DFT results

Cr4S3Se3 [R3, rhombohedral] was studied in DFT-HSE06, where its net magnetic moment equals 0.00 μB/atom.
ScGe2SbTe5 [P3m1, trigonal] was studied in rev-vdW-DF2, where its hole mass (harmonic mean over directions) equals 0.127 m_e.